First-principles data

According to r²SCAN+rVV10, the reaction O-WCl4* + BEt3 → O-WEtCl3* + BEt2Cl (ligand swap with a co-reactant; following O-H* + WCl5 → O-WCl4* + HCl; the grafted W is bonded to one O and one OH of the surface) on α-cristobalite SiO2(101) with 4.9 single Si-OH groups per nm² (surface cell area 1.63 nm²) (remark: the reference surface relaxed to a lower form) has a d(W–C) at the TS (bond formed) of 2.27 Å, a d(B–Cl) at the TS (bond formed) of 1.90 Å, a transition-state interatomic distance of the C–B bond broken in the reaction of 2.20 Å, a transition-state interatomic distance of the W–Cl bond broken in the reaction of 2.50 Å and a minimum possible magnitude of the imaginary frequency at the saddle point of 126 1/cm.